With r²SCAN, we obtain for a (10-15) slab of Tc2Li2N3H in P63/mmc, #194 a surface energy σ of 1.22 J m⁻².

With PBEsol, we obtain for a (110) slab of Pd2NiLi in P4/mmm, #123 a surface energy σ of 1.78 J m⁻².

Calculations on the (110) surface of Fe2TiAl in Fm-3m with r²SCAN yield a surface energy σ of 2.11 J m⁻².

Calculations on a (10-10) slab of AlGaMn6Nb2Hf2 in P3m1, #156 with r²SCAN yield a surface energy σ of 2.22 J m⁻².